DFT results

Formula & Symmetry & System & Functional & Remark & Maximum stable charge state [e] & Lower limit of the stable charge states [e] \\
\hline
tetragonal ordered In$_{0.5}$Al$_{0.5}$P & P$\bar{4}$m2, tetragonal & point defect Cr$_\text{i}$ & DD-RSH-CAM & a lower state may be missing; a further charge may be stable; this method missed its lab check & 2 & 0.00 \\